DFT results

At the r²SCAN level, the V_Ti–C complex in pentatitanium trisilicide (Ti5Si3) in P63/mcm, No. 193 (the lowest of the inequivalent Ti sites, C next to 5 Ti) shows a minimum C-Ti distance of 2.11 Å, a d(C–nearest occupied ideal Ti site) of 2.14 Å and a separation between the carbon atom and the closest vacant titanium lattice site of 2.4 Å. At the r²SCAN level, interstitial H in amorphous In-Ge oxide (In:Ge = 5:1) (155-atom sample no. 2, Fermi level at the conduction band minimum, against ½H2) (remark: a learned potential made the glass; not checked against measurements) shows an E_form at the most stable site (q = -1, hydride only for q = -1) of 1.23 eV. According to optB88-vdW//rev-vdW-DF2, CH2OH(ads) on PF3-precovered Rh(111) with a PF3 areal density of 3.0 × 10^14 cm⁻² (1.01 nm² cell) (remark: the same calculation in rev-vdW-DF2 missed its lab check on clean surfaces) has an energy of formation from CH4(g), H2O(g) and H2(g) of 0.73 eV and an adsorption energy relative to that on the clean surface (positive = destabilized) of -0.15 eV. At the PBEsol level, phosphorus incorporated on the ruthenium sublattice at the Σ5 (210) symmetric tilt grain boundary about [001] in CsCl-type RuAl (0.84 solute atoms per nm²) (remark: not checked against measurements) shows a segregation energy at the most favorable site relative to the corresponding bulk RuAl site, negative if segregating of -2.61 eV. According to RPBE//rev-vdW-DF2, Ir(CH2CHCH2)3* → Ir(CH2CHCH2)2* + CH2CHCH2* on Ir(211) precovered with 5.5 H atoms/nm² (1.82 nm² cell) (remark: any barrier to entering the layer is left out) has a transition-state energy referenced to the vapour-phase reactant of -0.50 eV. At the optB88-vdW//rev-vdW-DF2 level, the reaction W((CH3)3CN)2(N(CH3)2)2(g) + 2 AlH3(N(CH3)3)(g) → W(s) + 2 AlH3(g) + 6 CH3NCH2(g) + 3 C2H6(g) (remark: this method missed its lab check, putting depositions too far uphill) shows an E_elec(products) − E_elec(reactants) of 8.39 eV, a thermodynamic driving force as ΔG of reaction at 200 °C, each gas at 1 bar of 1.43 eV, a thermodynamic driving force as ΔG of reaction at 300 °C, each gas at 1 bar of 0.15 eV and a thermodynamic driving force as ΔG of reaction at 400 °C, each gas at 1 bar of -1.12 eV. According to r²SCAN, a carbon substitutional on oxygen complexed with a tin substitutional on hafnium in monoclinic hafnium oxide (on the O site with 4 Hf neighbours at a mean 2.20 Å, net spin 2 μB at charge 0 and 1 μB at charge -1, in a metastable form at charge 0) (remark: one charge is never the lowest (negative U)) has a configuration coordinate displacement ΔQ for the 0/-1 transition of 2.51 amu^½ Å and a maximum ionic displacement between the 0 and -1 charge states of 0.10 Å. At the LAK on r²SCAN geometries level, crystalline AlSb (F-43m) containing 6.25 Ge_Sb impurities per hundred Sb sites (1.1×10²¹ cm⁻³) (periodic array of neutral dopants, at the undoped r2SCAN+rVV10 lattice, no spin-orbit coupling) (remark: not checked against measurements) shows a ratio of free-hole concentration to dopant concentration of 1.